Within r2SCAN meta-GGA, a Ga atom (neighbours O at 1.80, 1.81, 1.87 and 1.94 Å; nearest metal Zn at 2.84 Å) in underdense amorphous InGaZnO4 of density 5.24 g/cm³ (defect-free, quenched sample 1) (remark: not checked against measurements; a learned potential made the glass) is found to have a Ga 1s binding energy shift without final-state effects, relative to the Ga average in the defect-free film of 0.19 eV.